Calculated properties

Crystal  Space group  Functional  per-atom electron population of the occupied Ag(4d) states  E_F-referenced center of mass of the occupied Ag 4d partial DOS [eV]  per-atom electron population of the occupied Sn(5s) states  E_F-referenced center of mass of the occupied Sn 5s partial DOS [eV]  per-atom electron population of the occupied Sn(5p) states  E_F-referenced center of mass of the occupied Sn 5p partial DOS [eV]
Mg8Ag2Sn  C2/m  r²SCAN  9.9  -5.61  1.8  -7.55  4.2  -2.73